We ran DFT-PBEsol on an indium atom occupying a hafnium lattice site (In_Hf) in cubic GeHfO4 [F-43m, No. 216] (1-in-4 replacement) and found that its mean distance from the doped site to its 4 nearest neighbours is 2.040 Å and its change in volume per atom is -7.351 %.